WTiCN (R3m), at 7.5 GPa by rSCAN -> volume 9.8 Å³/atom